HSE06 gives a Cr dopant on a Ti site (Cr_{Ti}) in anatase TiO2 (net spin 2 μB at charge +2 and 1 μB at charge +1) (remark: the same atoms are lower as another defect; the spin is unsure; the host also self-traps holes; from an extrapolated curve; such barriers missed their lab check, and real ones can be far lower) a classical hole-capture energy barrier from the crossing of the configuration-coordinate curves, initial charge +1 of 0.05 eV and a nonradiative hole capture barrier in the Marcus approximation, charge state +1 before capture of 0.06 eV.
r²SCAN gives the B–N complex (B_{Si}–N_{Si}) in c-Si (net spin 0 μB at charge 0 and 1 μB at charge -1) (remark: such barriers missed their lab check, and real ones can be far lower) a classical electron trapping barrier from configuration-coordinate potential energy curves, defect charge 0 before capture of 0.03 eV, a non-radiative electron-capture barrier by Marcus theory, starting from charge state 0 of 0.01 eV and a nonradiative hole capture barrier in the Marcus approximation, charge state -1 before capture of 1.57 eV.
r²SCAN predicts that a Mn dopant on a Ti site (Mn_{Ti}) in tetragonal SrTiO3 (net spin 3 μB at charge 0 and 4 μB at charge -1) (remark: depends on the cell's size; may include a distortion of the host itself; such barriers missed their lab check, and real ones can be far lower) has a classical hole-capture energy barrier from the crossing of the configuration-coordinate curves, initial charge -1 of 0.24 eV.
r²SCAN gives a Co dopant on a Ge site (Co_{Ge}) in rutile GeO2 (net spin 1 μB at charge 0 and 0 μB at charge -1) (remark: a lower electronic state was found; from an extrapolated curve; such barriers missed their lab check, and real ones can be far lower) a classical hole-capture energy barrier from the crossing of the configuration-coordinate curves, initial charge -1 of 0.02 eV.
r²SCAN predicts that a pair made of a vanadium dopant on a Si site and a C vacancy in 4H-SiC in P63mc (on the hexagonal site of C and the hexagonal site of Si, net spin 2 μB at charge +1 and 1 μB at charge 0) (remark: the spin is unsure; from an extrapolated curve; such barriers missed their lab check, and real ones can be far lower) has a classical electron trapping barrier from configuration-coordinate potential energy curves, defect charge +1 before capture of 0.66 eV.
HISS gives an O self-interstitial (O_{i}) in A-La2O3 (net spin 0 μB at charge +2 and 1 μB at charge +1, in a metastable form at charge +1) (remark: one charge is never the lowest (negative U); one vibration describes it poorly; the host also self-traps holes; such barriers missed their lab check, and real ones can be far lower) a classical hole-capture energy barrier from the crossing of the configuration-coordinate curves, initial charge +1 of 0.45 eV.
HSE06 gives the Ga–vacancy complex (Ga_{Al}–V_{O}) in alpha-Al2O3 (net spin 1 μB at charge -1 and 0 μB at charge -2) (remark: such barriers missed their lab check, and real ones can be far lower) a classical electron trapping barrier from configuration-coordinate potential energy curves, defect charge -1 before capture of 0.08 eV and a non-radiative electron-capture barrier by Marcus theory, starting from charge state -1 of 0.07 eV.
HISS gives the Li–vacancy complex (Li_{Ga}–V_{O}) in monoclinic Ga2O3 (on the Ga site with 6 O neighbours at a mean 2.00 Å and the O site with 3 Ga neighbours at a mean 1.87 Å, net spin 1 μB at charge -1 and 0 μB at charge -2, in a metastable form at charge -1) (remark: one charge is never the lowest (negative U); the host also self-traps holes; such barriers missed their lab check, and real ones can be far lower) a classical hole-capture energy barrier from the crossing of the configuration-coordinate curves, initial charge -2 of 0.88 eV and a nonradiative hole capture barrier in the Marcus approximation, charge state -2 before capture of 0.49 eV.